ordered Mg₀.₇₅Zn₀.₂₅O in P3m1, (112̄0) slab, 8.2 Å thick film
functional: rigid-ion Morse (force field)
surface energy: 1.25 J/m^2

As1 Li1 N4 Na1 P1 in I4̄, (100) slab, 12.4 Å thick film
functional: PBE
E_vac − E_VBM: 4.49 eV

Nb2 Pd1 S6, neutral sulfur monovacancy (V_{S}) (site 2 of 3) in a sheet, cell size N_atoms = 27
functional: r2SCAN
remark: doubtful: the average over energy may be far from the value at the Fermi level itself, and can even change the other way
DOS near E_F (about ±0.4 eV): 0.200 states/eV per atom

Pb1 S1 Se1 Sn1 in R3m, (112̄0) slab, 4.3 Å thick film
functional: PBE0@PBE
calculated bandgap: 2.63 eV

In3Al2GaN6 in Cm
functional: PET-MAD-S 1.6+D3(BJ) (machine-learned potential)
cell volume per atom: 12.9 Å3/atom

anti-La2O3-type Mg₃Sb₂, neutral magnesium self-interstitial (Mgᵢ), (0001)-oriented, in-plane biaxial strain of -1.5%, supercell size 45 atoms
functional: optB86b-vdW
calculated highest occupied to lowest unoccupied eigenvalue gap: 0.000 eV

C1 Ge1 Si1 Sn1 in P3m1, neutral silicon monovacancy (V_{Si}) (next to 1 C), 32-atom supercell, elemental reference states
functional: PBE
remark: doubtful: it includes the strain energy of another functional's geometry
formation energy: 2.56 eV

ordered Rb₀.₅K₀.₅Ba₃ in P6̄m2
functional: PBEsol
DOS near E_F (about ±0.4 eV): 1.578 states/eV per atom

In1 Sb3 Se3 Te3 in Cm
functional: PBE+D3(BJ)
cell volume per atom: 28.5 Å3/atom

YInV2O8 in I-4, neutral V vacancy (site 2 of 2), 24-atom cell
functional: HSE03
calculated width of the largest electronic gap close to E_F: 1.668 eV
calculated highest occupied to lowest unoccupied eigenvalue gap: 0.000 eV
total magnetization of the cell: 5 μB
maximum spin magnetic moment on a single atom: 1.028 μB

scheelite-type calcium molybdate, (001) slab, 5.7 Å thick film
functional: MACE-MPA-0 (machine-learned potential)
surface energy: 0.45 J/m^2

Be1 Se2 Zn1 in P3m1, neutral beryllium monovacancy (V_{Be}), 36-atom supercell, elemental reference states
functional: PET-OMat-S (machine-learned potential)
formation energy: 2.86 eV